| Formula | Symmetry | System | Theory | Remark | Change of the net moment by a vacancy [μB] |
|---|---|---|---|---|---|
| Ba₂NiOsO₆ | P3̄m1, no. 164 | neutral oxygen-site vacancy | r2SCAN | - | 2 |
| cubic perovskite BaNbO3 | Pm-3m | neutral O vacancy | r2SCAN | - | 0.00 |
| KOsO₄ | I4₁/a, no. 88 | neutral oxygen-site vacancy | r2SCAN | - | 0.00 |
| KBe₄P₃ | P4/mmm, no. 123 | neutral beryllium-site vacancy | r2SCAN | - | 0.00 |
| RbSnTe3 | P-1 | neutral Sn vacancy | r2SCAN+rVV10 | - | 0.00 |
| quadruple perovskite calcium copper titanate | - | neutral oxygen-site vacancy | r2SCAN | - | 0.64 |
| barium tetragermanate | P321, no. 150 | neutral oxygen-site vacancy | r2SCAN | - | 0.00 |
| AgZnGaSe₃ | C222₁, no. 20 | neutral silver-site vacancy | r2SCAN+rVV10 | - | 0.00 |
| Ca₂NiIrO₆ | P2₁/c, no. 14 | neutral oxygen-site vacancy | r2SCAN | - | 1.36 |
| ordered Mg₀.₇₅Zn₀.₂₅Te | P4̄3m, no. 215 | neutral magnesium-site vacancy | r2SCAN | - | 0.00 |
| Y2MoO5 | Pnma | neutral Mo vacancy | r2SCAN+U | - | -6 |
| CuHg2AlTe4 | I-4 | neutral Al vacancy | r2SCAN+rVV10 | - | 0.00 |
| LaPdTl | P-62m | neutral La vacancy | r2SCAN | - | 0.00 |
| AgZnGaTe₃ | I4̄2d, no. 122 | neutral silver-site vacancy | r2SCAN+rVV10 | - | 0.00 |
| Ca3Pd6Sn5 | Pmmn | neutral Ca vacancy | r2SCAN | - | 0.00 |
| SrAgHg | Pnma, no. 62 | neutral strontium-site vacancy | r2SCAN | - | 0.00 |
| Cu2ZnSnTe2Se2 | C2 | neutral Te vacancy | r2SCAN+rVV10 | - | 0.00 |
| NdNiSn | Pnma | neutral Ni vacancy | r2SCAN | 4f moments left out | 0.00 |
| Sb₄Te₂S | R3̄m, no. 166 | neutral sulfur-site vacancy | r2SCAN | - | 0.00 |
| CdGa4As4S | R3m | neutral S vacancy | r2SCAN | - | 0.00 |
| Sr₃Ag₂ | R3̄, no. 148 | neutral strontium-site vacancy | r2SCAN | - | 0.07 |
| La₃Rh₆Sb₅ | Pmmn, no. 59 | neutral antimony-site vacancy | r2SCAN | - | 0.00 |
| ordered Hf₀.₅Ti₀.₅N | R3̄m, no. 166 | neutral nitrogen-site vacancy | r2SCAN | - | 0.00 |
| Cd3In2Se6 | R3 | neutral Se vacancy | r2SCAN | - | 0.00 |